Calculated properties

- orthorhombic ZrTiPt2Si2 (space group Pmn21), (1 0 0) slab, film thickness 5.8 Å: DFT-PBE nearest-neighbor distance averaged over all atoms 2.506 Å, film thickness measured between the outermost atomic centers 4.178 Å, shortest nearest-neighbor distance 2.342 Å
- tetragonal GaBi (gallium bismide) (space group P4/nmm), (0 0 1) slab, film thickness 4.7 Å: DFT-PBE work function 4.71 eV
- InGaP2 (space group P3m1): DFT-PBE cell parameter a 4.053 Å, c-axis lattice parameter 19.92 Å
- trigonal In3P2As (space group P3m1): DFT-PBE average volume per atom 27.5 Å^3/atom